compound & system & theory & remark & initial-state Zn 1s binding-energy shift (relative to its element's mean in the defect-free film) [eV] & initial-state Zn 1s binding-energy shift (relative to the same atom without the defect) [eV] \\
\hline
amorphous InGaZnO4 & Zn atom (bonded to 4 O; 3.03 Å from the defect) at an O vacancy holding two H (charge +2; as one H on metal and a hydroxyl; the missing O was bonded to 3 In and 1 Zn; nearest metals In at 2.0 Å, In at 2.3 Å, In at 2.4 Å, Zn at 2.4 Å and Zn at 3.0 Å) & r2SCAN & not checked against measurements; a learned potential made the glass; without the cell's charged background, about 0.2 eV higher per unit of positive charge; with the core hole its sign may differ & 0.28 & 0.12 \\